DFT results

compound  space group  system  functional  remark  substitution energy [eV]
AgTlSn$_2$Cl$_6$  P1  Pb substituting for Sn (3-fold site), 1 in 6  WC  doubtful: it includes the strain energy of another functional's geometry  -0.30
MgNbPd$_6$  P4/mmm  Mo substituting for Nb, 1 in 4  DFT-r2SCAN  -  1.75
InSb  P3m1  Ge substituting for Sb, 1 in 18  DFT-PBEsol  doubtful: it includes the strain energy of another functional's geometry  0.61
FeCo$_5$Ga$_6$  C2/m  Si substituting for Ga (next to 6 Co and 2 Fe), 1 in 12  PET-MAD-S 1.6 (machine-learned potential)  -  -0.58
Mg$_6$InAl  P4/mmm  Sn substituting for Mg (next to 4 In and 8 Mg), 1 in 24  DFT-HSE06  -  0.02
SrPSe$_3$  P2$_1$/c  S substituting for Se (site 2 of 3), 1 in 24  DFT-PBEsol  -  -0.28
TeO$_3$  P6$_3$22  Ta substituting for Te, 1 in 12  DFT-PBEsol  -  -5.73
Y$_2$PtSi$_3$  P6/mmm  Cu substituting for Pt, 1 in 4  DFT-r2SCAN  -  1.93
V$_7$Pd  I4/mmm  Pt substituting for Pd, 1 in 4  DFT-r2SCAN  -  -1.41
NbRh  P4/mmm  Hf substituting for Nb, 1 in 16  r²SCAN+SOC  doubtful  -0.71
ZrSnS$_2$Se$_2$  C2/m  Te substituting for Se (next to 1 Sn and 2 Zr), 1 in 8  DFT (LDA)  doubtful: it includes the strain energy of another functional's geometry  0.57
AgCuAl$_2$S$_4$  I$\bar{4}$2m  Ge substituting for Al, 1 in 8  DFT-HSE06  doubtful: it includes the strain energy of another functional's geometry  3.23
InGaSb2  C222  Hg substituting for In, 1 in 8  DFT-r2SCAN  -  0.23
MoIr3  P63/mmc  Co substituting for Ir, 1 in 18  DFT-r2SCAN  -  0.73
In$_3$AlAsSb$_3$  Amm2  Pb substituting for Al, 1 in 4  MS1  doubtful: it includes the strain energy of another functional's geometry  1.17
1T-SiTe$_2$  -  Ir substituting for Si, 1 in 9  DFT (LDA)  doubtful: it includes the strain energy of another functional's geometry  -1.37